DFT results

With r2SCAN, we obtain for the (100) surface plane of zirconium oxide ZrO$_2$ (space group P4$_2$/nmc) (5.4 Å thick layer) an average nearest-neighbor distance of 2.068 angstrom, a distance between the top and bottom atomic planes of the slab of 3.852 angstrom and a minimum interatomic distance of 2.045 angstrom.
Calculations on the (010) PdNiGeSi surface (space group P2$_1$/m) (6.9 Å thick layer) with PBE yield an average nearest-neighbor distance of 2.315 angstrom, a distance between the top and bottom atomic planes of the slab of 5.314 angstrom and a minimum interatomic distance of 2.229 angstrom.
With PBE, we obtain for the (11$\bar{2}$0) rhombohedral Al$_4$C$_3$ surface (8.4 Å thick layer) an average nearest-neighbor distance of 1.966 angstrom, a distance between the top and bottom atomic planes of the slab of 6.903 angstrom and a minimum interatomic distance of 1.927 angstrom.
Calculations on the (001) surface plane of ruthenium oxide RuO$_2$ (space group P4$_2$/mnm) (6.2 Å thick layer) with PBE yield an average nearest-neighbor distance of 1.872 angstrom, a distance between the top and bottom atomic planes of the slab of 4.572 angstrom and a minimum interatomic distance of 1.838 angstrom.
Calculations on the (001) surface of ZnSb2O6 (space group P42/mnm) (4.7 Å film) with PBEsol yield an average nearest-neighbor distance of 1.899 angstrom, a distance between the top and bottom atomic planes of the slab of 3.806 angstrom and a minimum interatomic distance of 1.863 angstrom.
Calculations on the (001) surface plane of tantalum silicide TaSi$_2$ (space group I4/mmm) (8.2 Å thick layer) with PBE yield an average nearest-neighbor distance of 2.561 angstrom, a distance between the top and bottom atomic planes of the slab of 6.373 angstrom and a minimum interatomic distance of 2.546 angstrom.
With r2SCAN, we obtain for the (0001) hcp Cu surface (10.3 Å thick layer) an average nearest-neighbor distance of 2.523 angstrom, a distance between the top and bottom atomic planes of the slab of 8.230 angstrom and a minimum interatomic distance of 2.522 angstrom.
With PBE, we obtain for the (11$\bar{2}$0) surface plane of tungsten nitride WN$_2$ (space group P6$_3$/mmc) (8.8 Å thick layer) an average nearest-neighbor distance of 1.595 angstrom, a distance between the top and bottom atomic planes of the slab of 7.312 angstrom and a minimum interatomic distance of 1.327 angstrom.
Calculations on the (001) surface plane of bismuth sulfide BiS$_2$ (space group C2/m) (4.4 Å thick layer) with r2SCAN yield an average nearest-neighbor distance of 2.383 angstrom, a distance between the top and bottom atomic planes of the slab of 3.056 angstrom and a minimum interatomic distance of 2.087 angstrom.
With PBEsol, we obtain for the (10$\bar{1}$0) surface plane of manganese palladium germanide MnPdGe (space group P$\bar{6}$2m) (4.1 Å thick layer) an average nearest-neighbor distance of 2.542 angstrom, a distance between the top and bottom atomic planes of the slab of 2.332 angstrom and a minimum interatomic distance of 2.473 angstrom.
Calculations on the (11$\bar{2}$0) PbSnSSe surface (space group R3m) (8.4 Å thick layer) with PBEsol yield an average nearest-neighbor distance of 2.692 angstrom, a distance between the top and bottom atomic planes of the slab of 6.472 angstrom and a minimum interatomic distance of 2.624 angstrom.
Calculations on the (110) surface plane of Li$_2$AgSn intermetallic (space group Fm$\bar{3}$m) (8.9 Å thick layer) with LDA yield an average nearest-neighbor distance of 2.785 angstrom and a distance between the top and bottom atomic planes of the slab of 7.769 angstrom.
Calculations on the (11$\bar{2}$0) surface plane of ZnAl intermetallic (space group R$\bar{3}$m) (5.7 Å thick layer) with PBE yield an average nearest-neighbor distance of 2.658 angstrom, a distance between the top and bottom atomic planes of the slab of 4.197 angstrom and a minimum interatomic distance of 2.642 angstrom.
With PBE, we obtain for the (100) ε-Ag$_3$Sn surface (4.9 Å thick layer) an average nearest-neighbor distance of 2.986 angstrom, a distance between the top and bottom atomic planes of the slab of 2.592 angstrom and a minimum interatomic distance of 2.983 angstrom.
Calculations on the (001) surface plane of barium tin oxide Ba$_2$SnO$_4$ (space group I4/mmm) (6.7 Å thick layer) with PBE yield an average nearest-neighbor distance of 2.313 angstrom, a distance between the top and bottom atomic planes of the slab of 4.145 angstrom and a minimum interatomic distance of 2.072 angstrom.
With PBEsol, we obtain for the (11$\bar{2}$0) CuPt-ordered Ga$_2$PAs surface (7.8 Å thick layer) an average nearest-neighbor distance of 2.359 angstrom, a distance between the top and bottom atomic planes of the slab of 6.582 angstrom and a minimum interatomic distance of 2.324 angstrom.
Calculations on a (001) film of Ag (about 12 Å thick, with Au for the outermost Ag) with LDA yield an average nearest-neighbor distance of 2.823 angstrom, a z$_{max}$ − z$_{min}$ of the atomic positions of 9.985 angstrom and a distance from a substituent to the closest unsubstituted atom of the slab of 2.820 angstrom.
With PBE, we obtain for the (010) In$_2$GaSb$_2$As surface (space group Cm) (6.7 Å thick layer) an average nearest-neighbor distance of 2.628 angstrom, a distance between the top and bottom atomic planes of the slab of 5.155 angstrom and a minimum interatomic distance of 2.450 angstrom.
With PBE, we obtain for the (010) Ti$_2$SiGe surface (space group C2/m) (3.7 Å thick layer) an average nearest-neighbor distance of 2.625 angstrom, a distance between the top and bottom atomic planes of the slab of 2.372 angstrom and a minimum interatomic distance of 2.541 angstrom.
With PBE, we obtain for the (11$\bar{2}$0) EuGe2-type CaSi$_2$ surface (space group P$\bar{3}$m1) (3.9 Å thick layer) an average nearest-neighbor distance of 2.644 angstrom, a distance between the top and bottom atomic planes of the slab of 2.102 angstrom and a minimum interatomic distance of 2.313 angstrom.
Calculations on the (001) surface plane of yttrium boride YB$_{12}$ (space group Fm$\bar{3}$m) (7.5 Å thick layer) with PBEsol yield an average nearest-neighbor distance of 1.750 angstrom, a distance between the top and bottom atomic planes of the slab of 6.009 angstrom and a minimum interatomic distance of 1.649 angstrom.
Calculations on the (11$\bar{2}$0) surface plane of hafnium zirconium niobium nitride HfZrNbN$_3$ (space group P3m1) (7.9 Å thick layer) with r2SCAN yield an average nearest-neighbor distance of 2.120 angstrom, a distance between the top and bottom atomic planes of the slab of 6.523 angstrom and a minimum interatomic distance of 1.997 angstrom.
Calculations on the (010) surface plane of hafnium zirconium carbide Hf$_3$Zr$_2$C$_5$ (space group Immm) (9.3 Å thick layer) with PBEsol yield an average nearest-neighbor distance of 2.267 angstrom, a distance between the top and bottom atomic planes of the slab of 6.966 angstrom and a minimum interatomic distance of 2.215 angstrom.
Calculations on the (110) surface plane of ScHfRu$_2$ intermetallic (space group P4/mmm) (4.6 Å thick layer) with PBE yield an average nearest-neighbor distance of 2.642 angstrom, a distance between the top and bottom atomic planes of the slab of 2.295 angstrom and a minimum interatomic distance of 2.621 angstrom.